Q: What does B1WC give for the S_Se defect (site 3 of 4) in RbSb2Se4 (P-1) (1-in-24 replacement)?
A: The calculated maximum gap around the Fermi energy is 1.789 eV and the calculated highest occupied to lowest unoccupied eigenvalue gap is 1.789 eV.

Task: estimate the DFT-PBEsol result for InAl2Sb3 (Imm2).
Answer: formation energy per atom -0.10 eV per atom

Task: estimate the DFT-HSE06 result for the CaYPt2 (110) surface (P4/mmm) (9.8 Å thin film) (remark: doubtful: it includes the strain energy of another functional's geometry).
Answer: surface formation energy 0.94 J/m2

Q: What does DFT-HSE06 give for the (100) surface of Ga4AlPSb4 (Imm2) (8.5 Å film)?
A: The electron affinity (EA) is 3.98 eV.

Q: What does r²SCAN-L give for Rh3Cu (R-3m) (remark: doubtful: it includes the strain energy of another functional's geometry)?
A: The formation energy per atom is 0.04 eV per atom.

Q: What does DFT-r2SCAN give for the Au_Nb defect (site 2 of 2) in monoclinic NbTe2 (1-in-9 replacement)?
A: The ΔE_sub is 2.01 eV.

Q: What does SOGGA11 give for the Sc_W defect (next to 2 S and 4 Se) in ordered TaWS0.5Se3.5 (Pm) (1-in-8 replacement)?
A: The N(E) within ~0.4 eV of E_F is 0.416 states/eV per atom.

Task: estimate the rVV10 result for ReSeTe (P-1).
Answer: minimum optical phonon frequency ω_min at the Γ point (imaginary modes negative) 92.96 cm-1

Task: estimate the DFT (LDA) result for Sn substituting for Ga in Sc2ZnGa (P4/mmm) (1 in 8).
Answer: N(E) within ~0.4 eV of E_F 0.663 states/eV per atom

Q: What does DFT-HSE06 give for the Fe2Pd3Ni (100) surface (C2/m) (11.8 Å thin film)?
A: The calculated band gap is 0.00 eV.

Q: What does PET-MAD-S 1.6 (machine-learned potential) give for the neutral Mg_Si defect (4-fold site) in Ba2MgAu4Si3 (P-4m2) (pure-element reservoirs, 40-atom supercell)?
A: The E_form is -0.17 eV.

Task: estimate the DFT-r2SCAN result for the Cu_Si defect in fluorite-type NiSi2 (1-in-32 replacement).
Answer: ΔE_sub -0.60 eV

Task: estimate the HISS result for the CaPtPdGa2 (100) surface (P4/nmm) (6.1 Å thin film) (remark: doubtful).
Answer: N(E) within ~0.2 eV of E_F 0.288 states/eV per atom

Task: estimate the r²SCAN+D3(BJ) result for the neutral Vac_N defect (next to 3 Mg, 1 Ti and 2 Zr) in ordered MgZr0.5Ti0.5N2 (P2/m) (pure-element reservoirs, 48-atom supercell).
Answer: E_form 3.65 eV

Q: What does HISS give for AgGa2Se4 (P-42m)?
A: The N(E) within ~0.4 eV of E_F is 0.369 states/eV per atom.

Task: estimate the DFT-HSE06 result for Mg substituting for Ca in CaAu2Al (R-3m) (1 in 8).
Answer: ΔE_sub 1.21 eV